First-principles data

| formula | symmetry | case | theory | specific surface energy [J/m2] |
|---|---|---|---|---|
| Sc4Ni2In5 | P2/m | (001) surface, no spin | r²SCAN | 1.11 |